Computed values

Ag2P2O7 in C2/m, +3.38% shear strain between [001] and [010]
functional: DFT-PBEsol
min. optical phonon freq. at Γ (imag. as negative): 49.07 cm-1

Ba2Ag2SeTeF2 in No. 99, biaxially strained by +1.5% in the (100) plane
functional: DFT-PBEsol
min. optical phonon freq. at Γ (imag. as negative): 41.27 cm-1

Pt-Pd-Li-Cu compound Pt4Pd6LiCu in No. 139
functional: DFT-r2SCAN
min. optical phonon freq. at Γ (imag. as negative): 59.27 cm-1

CoTe5 (cobalt telluride) in No. 10, 1 GPa
functional: BEEF-vdW
min. optical phonon freq. at Γ (imag. as negative): -36.18 cm-1

ordered Cd0.5Zn0.5SiAs2 in No. 82
functional: PBEsol+D3
min. optical phonon freq. at Γ (imag. as negative): 53.74 cm-1

SnPtSe4 (tin platinum selenide) in No. 74
functional: DFT-r2SCAN
min. optical phonon freq. at Γ (imag. as negative): 59.95 cm-1
average κL at 300 K: 8.473 W/mK
isotropic average of the lattice thermal conductivity tensor at 300 K in the absence of isotopic disorder: 8.708 W/mK

SrCdSi in P63/mmc
functional: PET-MAD-S 1.6 (machine-learned potential)
min. optical phonon freq. at Γ (imag. as negative): 65.53 cm-1

ordered HfS0.6SeTe0.4 in No. 156, biaxially strained by +1.5% in the (0001) plane
functional: rVV10
min. optical phonon freq. at Γ (imag. as negative): 12.02 cm-1

Ti2Cr in Cmcm, -2.4% uniaxial strain along [010]
functional: DFT-r2SCAN
min. optical phonon freq. at Γ (imag. as negative): 106.5 cm-1

Rb2Pt3Se4 (rubidium platinum selenide) in No. 69
functional: PET-OMat-S (machine-learned potential)
min. optical phonon freq. at Γ (imag. as negative): 43.18 cm-1

Ba-Mg-Cu compound Ba2MgCu in No. 160
functional: DFT-PBEsol
min. optical phonon freq. at Γ (imag. as negative): 46.30 cm-1

Cd2Zn3S2Se3 in Imm2, +1.5% biaxial strain in the (001) plane, other dimensions held
functional: DFT-PBEsol
min. optical phonon freq. at Γ (imag. as negative): 37.72 cm-1

LaAlGe (lanthanum aluminum germanide) in No. 187
functional: HISS
min. optical phonon freq. at Γ (imag. as negative): -31.93 cm-1

ordered ZnGa0.5Al0.5 in No. 12, 8 GPa
functional: DFT-r2SCAN
min. optical phonon freq. at Γ (imag. as negative): 86.23 cm-1

ordered Sc0.5Al0.5N in No. 166, 16 GPa
functional: DFT-PBEsol
min. optical phonon freq. at Γ (imag. as negative): 251.5 cm-1
average high-frequency dielectric constant: 8.047
mean long-wavelength refractive index: 2.837
ne − no: -0.021

GdGaO3 in R-3c
functional: DFT-r2SCAN
min. optical phonon freq. at Γ (imag. as negative): -36.48 cm-1

CuTi2As3 (copper titanium arsenide) in No. 115
functional: PET-OMat-S (machine-learned potential)
min. optical phonon freq. at Γ (imag. as negative): 77.41 cm-1

Ta-W compound Ta4W in No. 166, [11-20] axis strained uniaxially by -4.5%
functional: rev-vdW-DF2
min. optical phonon freq. at Γ (imag. as negative): 126.2 cm-1

ordered In0.25Ga0.25Al0.5Sb in No. 82
functional: DFT-r2SCAN
min. optical phonon freq. at Γ (imag. as negative): 56.68 cm-1
κL perpendicular to c at 300 K: 19.96 W/mK

Mg-Ta-Pt compound Mg2TaPt3 in No. 123
functional: DFT-PBEsol
min. optical phonon freq. at Γ (imag. as negative): 62.21 cm-1
ab-plane electron-phonon resistivity at 300 K: 9.394 μΩ·cm
phonon-limited resistivity along the c axis at 300 K: 8.728 μΩ·cm
electron-phonon mass enhancement parameter λ: 0.314
conduction-electron mean free path at 300 K: 17.31 nm

Pd7Cd in Fm-3m, +2.4% uniaxial strain along [110], other dimensions held
functional: GFN1-xTB (tight binding)
min. optical phonon freq. at Γ (imag. as negative): 58.85 cm-1

Mg3Zn2Te5 in I-4m2, +1.5% uniaxial strain along [001]
functional: DFT-PBEsol
min. optical phonon freq. at Γ (imag. as negative): 31.54 cm-1
average high-frequency dielectric constant: 6.824
mean long-wavelength refractive index: 2.612
ne − no: -0.030

MgTi2B6 (magnesium titanium boride) in No. 191
functional: PET-MAD-S 1.6 (machine-learned potential)
min. optical phonon freq. at Γ (imag. as negative): 310.8 cm-1

AuCrO2 (gold chromium oxide) in No. 194
functional: HISS
remark: not the ground state
min. optical phonon freq. at Γ (imag. as negative): 61.01 cm-1

TaSiCSn in R3m
functional: DFT-r2SCAN
min. optical phonon freq. at Γ (imag. as negative): 55.23 cm-1

Ag2HgSnS3Se in No. 8, [010] axis strained uniaxially by -2%
functional: DFT-r2SCAN
min. optical phonon freq. at Γ (imag. as negative): 20.64 cm-1

Hf-V-Al compound HfVAl2 in No. 139
functional: DFT-HSE06
min. optical phonon freq. at Γ (imag. as negative): 33.21 cm-1

Cs2AuBr in R3m
functional: PET-MAD-S 1.6 (machine-learned potential)
min. optical phonon freq. at Γ (imag. as negative): 43.19 cm-1

Ru4PtNi in Cmmm
functional: DFT-r2SCAN
min. optical phonon freq. at Γ (imag. as negative): 123.0 cm-1

In4AlN2As3 in No. 160
functional: DFT-r2SCAN
min. optical phonon freq. at Γ (imag. as negative): 31.12 cm-1

Nb3Pd in Pm-3n
functional: PET-OMat-S (machine-learned potential)
min. optical phonon freq. at Γ (imag. as negative): 99.67 cm-1

ordered In0.625Al0.375P in No. 8, lattice fixed to that of In5Al3As8
functional: MACE-MPA-0 (machine-learned potential)
min. optical phonon freq. at Γ (imag. as negative): 54.11 cm-1